Computed values

Within r²SCAN, the point defect Hf_W in hexagonal WO3 (P6/mmm) (16.7% Hf doping) (remark: doubtful) is found to have a change in volume per atom of 4.088 %.
Within r²SCAN+D3(BJ), a neutral In vacancy (site 2 of 2) in InSbSTe2 (P1) (30-atom cell, from the pure elements) (remark: doubtful) is found to have a defect formation energy of 2.18 eV.